formula, space group, case, method, share of Al s in the states at a free layer's Fermi level [%], share of Al p in the states at a free layer's Fermi level [%], share of Ga s in the states at a free layer's Fermi level [%], share of Ga p in the states at a free layer's Fermi level [%], share of Sb s in the states at a free layer's Fermi level [%], share of Sb p in the states at a free layer's Fermi level [%]
GaAlSbSe, P-3m1, orbitals: Al Ga Sb Se, r2SCAN+rVV10, 3, 5, 0.00, 16, 0.00, 72